{"compound": "Pt2Al3", "space_group": "P-3m1, #164", "method": "PBEsol on rescaled r²SCAN geometries", "DOS_bulk(E_F) [states/(eV atom)]": 0.176}